Computed values

formula; system; functional; remark; core-level O 1s binding-energy shift (relative to its element's mean in the defect-free film) [eV]
amorphous InGaZnO4; "O atom (of a hydroxyl; neighbours Ga at 1.97 Å (which has 5 O), In at 2.15 Å (6 O); H at 0.975 Å; 0.98 Å from the defect) at interstitial H (charge -1; as a hydroxyl; nearest metals Zn at 2.2 Å, Zn at 2.3 Å, Ga at 2.4 Å, In at 2.7 Å and In at 3.0 Å)"; LAK ΔSCF on r²SCAN geometries; "a learned potential made the glass; it may ionize in a larger cell; metals trap two of the electrons, and in HSE06 such forms are almost never as stable as charge +1; includes a lasting rearrangement of the glass; without the cell's charged background, about 0.2 eV higher per unit of positive charge"; 1.53